Simulation summary

orthorhombic Ge2IrLa (space group Cmcm, No. 63) was studied in r²SCAN, where its density equals 9.48 g/cm³, its energy above competing phases equals -24 meV/atom, its cohesive energy equals 5.59 eV/atom and its states at Fermi level equals 0.48 per eV per atom. orthorhombic Os2PtW2 (space group Cmcm, No. 63) was studied in r²SCAN, where its density equals 21.00 g/cm³, its cohesive energy equals 7.69 eV/atom and its states at Fermi level equals 0.494 per eV per atom. Within r2SCAN+rVV10, ScCI (space group C2/m) is found to have a density of 4.74 g/cm³, an energy above competing phases of 43 meV/atom, a cohesive energy of 5.38 eV/atom and a states at Fermi level of 0.37 per eV per atom. rhombohedral Ba2BiO6Ta was studied in r²SCAN, where its density equals 8.00 g/cm³, its energy above competing phases equals 8 meV/atom and its cohesive energy equals 5.88 eV/atom.